{"formula": "Mg2YRu2", "sg": "I4/mmm", "xc": "GGA-PBEsol", "elastic constant C13 [GPa]": 74.10, "elastic constant C33 [GPa]": 129.5, "elastic constant C44 [GPa]": 21.02, "largest spin moment on one atom [μB]": 0.377, "Poisson's ratio (Hill average)": 0.428}
{"formula": "Ba2CuAuO4", "sg": "C2/m", "xc": "SevenNet-l3i5 (machine-learned potential)", "formation energy [eV per atom]": -1.49}
{"formula": "Cd3Hg2Zn3S8", "sg": "P3m1", "case": "-3% biaxial strain in the (0001) plane", "xc": "r²SCAN", "volume [Å³ per atom]": 22.4}
{"formula": "AuV", "sg": "P4/mmm", "xc": "GGA-PBEsol", "volume [Å³ per atom]": 14.9}
{"formula": "HfPdGa2", "sg": "P4/mmm", "xc": "N12", "lowest optical phonon at the zone centre (negative if imaginary) [cm⁻¹]": 100.4}
{"formula": "InGa2AlO6", "sg": "R-3", "xc": "HSEsol", "computed band gap [eV]": 4.31}
{"formula": "WNbSi4", "sg": "P4/nmm", "xc": "GGA-PBEsol", "bulk modulus [GPa]": 207}
{"formula": "Au2Ga2P2SbAs", "sg": "P2", "xc": "HSE06", "computed band gap [eV]": 0.00}
{"formula": "NiRu₂W", "sg": "P4/mmm", "case": "uniaxially strained by +1% along [001]", "xc": "GGA-PBEsol", "volume [Å³ per atom]": 13.2}
{"formula": "LuK₂RbBr₆", "sg": "R3", "xc": "r²SCAN", "density [g/cm³]": 3.474, "mean distance to the nearest neighbour [Å]": 2.917, "lattice constant a [Å]": 8.062, "lattice constant c [Å]": 20.84, "mean distance from the Lu site to its 6 nearest neighbours [Å]": 2.758}
{"formula": "InIr₂W", "sg": "P4/mmm", "xc": "HSE06", "remark": "without LO-TO splitting", "highest zone-center phonon frequency [cm⁻¹]": 211}
{"formula": "CuAuRb₂Te₂", "sg": "C2/m", "xc": "PET-OMAD-S (machine-learned potential)", "volume [Å³ per atom]": 38.0}